{"formula": "CsTaB2O6", "sg": "Pmn21", "xc": "r2SCAN meta-GGA", "field gradient Vzz (Cs) [×10²¹ V/m²]": -4.06, "field gradient's asymmetry (Cs)": 0.58, "quadrupole coupling size (Cs) [MHz]": 0.337, "highest NQR line (Cs) [MHz]": 0.070, "field gradient Vzz (Ta) [×10²¹ V/m²]": -17.4, "field gradient's asymmetry (Ta)": 0.19}
{"formula": "cubic La21Fe8C12Bi7", "sg": "Fm-3m, No. 225", "xc": "r2SCAN meta-GGA", "electrons per atom (filled shells, La 5d)": 2.1, "band centre from the Fermi level (filled shells, La 5d) [eV]": -2.24, "electrons per atom (filled shells, La 4f)": 0.2, "band centre from the Fermi level (filled shells, La 4f) [eV]": -1.83, "electrons per atom (filled shells, Fe 3d)": 6.6, "band centre from the Fermi level (filled shells, Fe 3d) [eV]": -2.68}